AlB5P6 in #38
functional: PBE+D3(BJ)
N(E) within ~0.4 eV of E_F: 0.061 states/eV per atom

MnNi3Al2 in I4/mmm, I4/mmm order with 67% unlike pairs
functional: LAK
N(E) within ~0.4 eV of E_F: 0.519 states/eV per atom
spin polarization near E_F: -38.92 %
highest spin moment of any atom: 3.777 μB

FeNiO2 in #156
functional: DFT-PBE
remark: doubtful
N(E) within ~0.4 eV of E_F: 0.960 states/eV per atom

Pd2Na in #194, +2.4% biaxial strain in (0001), no Poisson relaxation
functional: DFT-PBE
N(E) within ~0.4 eV of E_F: 0.678 states/eV per atom
strain energy E_s: 11.52 meV per atom
direction-averaged in-plane stress σ_ip (positive for tension): 4.062 GPa

Pd4GeSi in P-6, -1.5% biaxial strain in the (0001) plane
functional: DFT-PBE
N(E) within ~0.4 eV of E_F: 0.214 states/eV per atom

ordered Si1.5Ge0.5C in #156, external pressure of 4 GPa
functional: MS2
remark: doubtful: the average over energy may be far from the value at the Fermi level itself, and can even change the other way
N(E) within ~0.4 eV of E_F: 0.197 states/eV per atom

WMoTe4 in P21/m, -3.6% uniaxial strain along [010]
functional: RPBE
N(E) within ~0.4 eV of E_F: 0.312 states/eV per atom

NaVPO5 in C2/c, spins alternating (001) planes
functional: AM05
N(E) within ~0.4 eV of E_F: 0.346 states/eV per atom
highest spin moment of any atom: 0.689 μB
energy relative to the ferromagnetically initialized configuration: 103.1 meV per V atom

Zr5TiN6 in C2/m
functional: DFT-PBE
N(E) within ~0.4 eV of E_F: 0.364 states/eV per atom

ScB7N8 in #44
functional: vdW-DF2
remark: doubtful
N(E) within ~0.4 eV of E_F: 0.084 states/eV per atom

Th5Sb3 in #193, fixed Th5Bi3 cell
functional: DFT-r2SCAN
N(E) within ~0.4 eV of E_F: 1.013 states/eV per atom

CoPt in #194, ferromagnetic (0001) sheets with alternating magnetization
functional: DFT (LDA)
N(E) within ~0.4 eV of E_F: 1.488 states/eV per atom
highest spin moment of any atom: 1.800 μB
expt.: CoPt (CuAuI type, P4/mmm): ordered moment = 1.6 μB (for Co, atomically ordered)

CaW6O18 in #191
functional: DFT-PBEsol
N(E) within ~0.4 eV of E_F: 0.178 states/eV per atom

G-phase Ti6Ni16Ge7, (110) in-plane biaxial strain of +3.6%
functional: DFT-r2SCAN
N(E) within ~0.4 eV of E_F: 0.680 states/eV per atom

Mo3ReS8 in #187, +3% biaxial strain in (0001), no Poisson relaxation
functional: PBE+D3(BJ)
remark: doubtful
N(E) within ~0.4 eV of E_F: 0.264 states/eV per atom
spin polarization near E_F: 17.52 %

V3AlC2 in #194, fixed Mo3AlC2 cell
functional: DFT (LDA)
N(E) within ~0.4 eV of E_F: 0.716 states/eV per atom

PbGe3 in #156, fixed SnGe3 cell
functional: DFT (LDA)
N(E) within ~0.4 eV of E_F: 0.181 states/eV per atom

ordered Ta0.5Nb0.5Co2 in #187, treated as non-magnetic
functional: DFT-PBEsol
N(E) within ~0.4 eV of E_F: 1.508 states/eV per atom

ordered Hf0.5Zr0.5TaS4 in #10, -3% [010] uniaxial strain, lateral dimensions fixed
functional: DFT-PBE
N(E) within ~0.4 eV of E_F: 0.322 states/eV per atom

ZrMoPt4Si6 in #6, [001] axis strained uniaxially by -1.5%
functional: WC
N(E) within ~0.4 eV of E_F: 0.283 states/eV per atom

BaW6O18 in #183
functional: DFT-PBE
N(E) within ~0.4 eV of E_F: 0.162 states/eV per atom

CrVAs2Cl2 in #187
functional: DFT (LDA)
N(E) within ~0.4 eV of E_F: 0.611 states/eV per atom
spin polarization near E_F: 25.47 %
highest spin moment of any atom: 0.654 μB

Co9Ag2Cu in Pm
functional: DFT-PBEsol
N(E) within ~0.4 eV of E_F: 0.964 states/eV per atom
spin polarization near E_F: -60.99 %
highest spin moment of any atom: 1.680 μB

Pd4Cu5Sn3 in P3m1, on the lattice of Ni4Cu5Sn3
functional: DFT-PBE
N(E) within ~0.4 eV of E_F: 0.314 states/eV per atom